Simulation summary

| Crystal | System | Theory | Remark | Result |
|---|---|---|---|---|
| an O vacancy in amorphous Ga-Zn oxide (Ga:Zn = 1:1) | 162-atom sample no. 1 | r2SCAN + transition-state theory | a learned potential made the glass; not checked against measurements | log10 of the defect diffusion coefficient in cm²/s for charge state +2 at 100 °C -24.5; log10 of the defect diffusion coefficient in cm²/s for charge state +2 at 200 °C -19.4; log10 of the defect diffusion coefficient in cm²/s for charge state +2 at 300 °C -16.0; log10 of the defect diffusion coefficient in cm²/s for charge state +2 at 400 °C -13.7 |
| gas-phase electron-impact dissociative ionization e + SiHClBrI → SiClBrI⁺ + H + 2e | - | ωB97M-V//ωB97X-D3(BJ) | not checked against measurements | thermochemical threshold Eth(0 K) 11.20 eV |
| amorphous Si3N4 surface with 4.3 NH2 nm⁻² and 4.3 NH nm⁻² | reaction RuO4 → RuO4* (in which the surface's Si-N bond parts) at a full inhibitor layer of octylphosphonic acid (bound by OctPO3H2 + NH2* → PC8H18O3* + NH3; 4.3 per nm²), cell footprint 1.16 nm² | HSE06-D3(BJ)//r2SCAN+rVV10 | not checked against measurements; from a constrained structure, not a true saddle; its edge-sharing tetrahedra may be unusually reactive; one patch of a glass that a learned potential made; the slab has a lower form | ΔE‡ relative to the separated reactants 4.76 eV; activation energy from the adsorbed state 5.15 eV; change in transition-state energy on inhibition, inhibited minus uninhibited, most favourable site on each surface 4.21 eV |
| reaction of HF with SiCl(SiH3)3 in water to give HCl and SiF(SiH3)3 | in pure water, 1 M undissociated molecules, continuum solvation only | DLPNO-CCSD(T)/CBS//B3LYP-D4 plus ωB97M-V/SMD solvation | checked against only a few measurements; the continuum hydrates HF too weakly | Gibbs free energy change for the reaction at 25 °C -6.7 kJ mol⁻¹ |
| amorphous SiO2 film surface with an areal OH density of 4.1/nm² | reaction [C4H10O3P]* + Ru(dmbd)(CO)3 → [C4H10O3P]Ru(dmbd)(CO)2* + CO (Ru(dmbd)(CO)3 = tricarbonyl(2,3-dimethylbutadiene)ruthenium) at a full inhibitor layer of butylphosphonic acid (bound by BuPO3H2 + OH* → PC4H10O3* + H2O; 3.4 per nm²), cell footprint 1.45 nm² | optB88-vdW//r2SCAN+rVV10 | not checked against measurements; an unconfirmed saddle; one patch of a glass that a learned potential made; the slab has a lower form | ΔE‡ relative to the separated reactants 0.48 eV; activation energy from the adsorbed state 1.48 eV |
| reaction Ta(N(CH3)2)(NH3)* → Ta(N(CH3)2)(NH2)* + H* on N-terminated ε-TaN(10-11) | - | harmonic transition-state theory on r2SCAN+rVV10//rev-vdW-DF2 | the same calculation in rev-vdW-DF2 missed its lab check on barriers | log10 of the forward rate coefficient in s⁻¹ at 200 °C 5.0; log10 of the forward rate coefficient in s⁻¹ at 300 °C 6.3; log10 of the forward rate coefficient in s⁻¹ at 400 °C 7.2; lg(k_rev/s⁻¹) at 300 °C, site-normalised, unit coverages -6.5 |
| gas-phase dissociative ionization e⁻ + Hf(SiMe3)(OMe)3 → Hf(OMe)3 + SiMe3⁺ + 2 e⁻ | - | B2GP-PLYP-D3(BJ)//ωB97X-D3(BJ) | not checked against measurements | thermochemical threshold Eth(0 K) 9.03 eV |
| clean Ru(0001) | dicarbonyl(cyclopentadienyl)(ethyl)ruthenium adsorbed on a full inhibitor layer of butanethiol (bound by BuSH → C4H9S* + ½ H2; 5.7 per nm²), cell footprint 1.57 nm² | optB88-vdW//r2SCAN+rVV10 | not checked against measurements | molecular adsorption energy, E(surface + molecule) − E(surface) − E(molecule) -0.49 eV |